- andalusite-type Al2GeO5, O vacancy: the study of a defect (r2SCAN, against HSE06's band edges) O vacancy formation energy under O-poor conditions with the Fermi level at mid-gap 1.01 eV
- monoclinic lithium zirconium oxide (Li2ZrO3) (C2/m, No. 12), O vacancy: the study of a defect (r2SCAN, against HSE06's band edges) O vacancy formation energy under O-poor conditions with the Fermi level at mid-gap -0.97 eV
- trigonal Ga6Zn21Li10TeO38 (P3, No. 143), O vacancy: the study of a defect (r2SCAN, against HSE06's band edges) O vacancy formation energy under O-poor conditions with the Fermi level at mid-gap 0.43 eV
- TiSn2O6 (Cmm2), O vacancy: the study of a defect (r2SCAN, against HSE06's band edges) O vacancy formation energy under O-poor conditions with the Fermi level at mid-gap -0.68 eV
- Li4Zn27TeO32 (P-4), O vacancy: the study of a defect (r2SCAN, against HSE06's band edges) O vacancy formation energy under O-poor conditions with the Fermi level at mid-gap -1.26 eV
- Sc2TiO5 (Cmcm), O vacancy: the study of a defect (r2SCAN, against HSE06's band edges) O vacancy formation energy under O-poor conditions with the Fermi level at mid-gap -0.49 eV
- monoclinic neodymium orthotantalate (NdTaO4) (P2_1/c, No. 14), O vacancy: the study of a defect (r2SCAN, against HSE06's band edges) O vacancy formation energy under O-poor conditions with the Fermi level at mid-gap -1.21 eV
- Cs5Rb10Cu15SbO4(AsO4)9 (Cm), O vacancy: the study of a defect (r2SCAN, against HSE06's band edges) O vacancy formation energy under O-poor conditions with the Fermi level at mid-gap -0.47 eV
- orthorhombic ordered Ba0.5Ca0.5ZrO3 (Pmn2_1, No. 31), O vacancy: the study of a defect (r2SCAN, against HSE06's band edges) O vacancy formation energy under O-poor conditions with the Fermi level at mid-gap -1.60 eV
- trigonal ScLi2O2F (P-3m1, No. 164), O vacancy: the study of a defect (r2SCAN, against HSE06's band edges) O vacancy formation energy under O-poor conditions with the Fermi level at mid-gap -0.80 eV
- cubic ordered BaHf0.5Ti0.5O3 (Fm-3m, No. 225), O vacancy: the study of a defect (r2SCAN, against HSE06's band edges) O vacancy formation energy under O-poor conditions with the Fermi level at mid-gap -1.89 eV
- orthorhombic lanthanum orthotantalate, O vacancy: the study of a defect (r2SCAN, against HSE06's band edges) O vacancy formation energy under O-poor conditions with the Fermi level at mid-gap -1.50 eV
- trigonal Nd3La5O12 (P3m1, No. 156), O vacancy: the study of a defect (r2SCAN, against HSE06's band edges) O vacancy formation energy under O-poor conditions with the Fermi level at mid-gap -2.08 eV
- Bi7Ta3O18 (P1), O vacancy: the study of a defect (r2SCAN, against HSE06's band edges) O vacancy formation energy under O-poor conditions with the Fermi level at mid-gap 0.23 eV
- wolframite-type scandium orthotantalate, O vacancy: the study of a defect (r2SCAN, against HSE06's band edges) O vacancy formation energy under O-poor conditions with the Fermi level at mid-gap 0.18 eV
- orthorhombic Ta3LaO9 (Pnma, No. 62), O vacancy: the study of a defect (r2SCAN, against HSE06's band edges) O vacancy formation energy under O-poor conditions with the Fermi level at mid-gap -2.25 eV
- rhombohedral lanthanum aluminium oxide (R-3c, No. 167), O vacancy: the study of a defect (r2SCAN, against HSE06's band edges) O vacancy formation energy under O-poor conditions with the Fermi level at mid-gap -1.05 eV
- Ba2ThZrO6 (P21/c), O vacancy: the study of a defect (r2SCAN, against HSE06's band edges) O vacancy formation energy under O-poor conditions with the Fermi level at mid-gap -0.96 eV
- orthorhombic ordered Hf0.5Zr0.5O2 (Cmmm, No. 65), O vacancy: the study of a defect (r2SCAN, against HSE06's band edges) O vacancy formation energy under O-poor conditions with the Fermi level at mid-gap -0.42 eV
- reidite (zirconium(IV) silicate), O vacancy: the study of a defect (r2SCAN, against HSE06's band edges) O vacancy formation energy under O-poor conditions with the Fermi level at mid-gap 0.06 eV
- monoclinic TiCaBaO4 (P2_1/c, No. 14), O vacancy: the study of a defect (r2SCAN, against HSE06's band edges) O vacancy formation energy under O-poor conditions with the Fermi level at mid-gap -0.87 eV
- orthorhombic ordered Ba0.5Sr0.5ZrO3 (Pmn2_1, No. 31), O vacancy: the study of a defect (r2SCAN, against HSE06's band edges) O vacancy formation energy under O-poor conditions with the Fermi level at mid-gap -1.96 eV
- orthorhombic SnTi2O6 (Fddd, No. 70), O vacancy: the study of a defect (r2SCAN, against HSE06's band edges) O vacancy formation energy under O-poor conditions with the Fermi level at mid-gap -0.14 eV
- orthorhombic ScYCaO4 (Pnma, No. 62), O vacancy: the study of a defect (r2SCAN, against HSE06's band edges) O vacancy formation energy under O-poor conditions with the Fermi level at mid-gap -1.86 eV